Calculated properties

When trigonal In<sub>4</sub>NPAs<sub>2</sub> (space group P3m1, No. 156) is calculated with HSE06 hybrid DFT, the C<sub>33</sub> is 139.7 GPa, the C<sub>44</sub> is 26.67 GPa, the VRH Poisson's ratio is 0.318, the H<sub>V</sub> (empirical estimate) is 4.350 GPa, the speed of sound (longitudinal, polycrystalline) is 4.395 km s⁻¹ and the v<sub>t</sub> (polycrystal) is 2.270 km s⁻¹.
We ran HSE06 hybrid DFT on rhombohedral Pd<sub>2</sub>In (space group R3m, No. 160) and found that its C<sub>33</sub> is 237.2 GPa, its C<sub>44</sub> is 54.56 GPa, its VRH Poisson's ratio is 0.395, its speed of sound (longitudinal, polycrystalline) is 3.740 km s⁻¹, its v<sub>t</sub> (polycrystal) is 1.559 km s⁻¹ and its θ<sub>D</sub> from elastic constants is 202.9 K.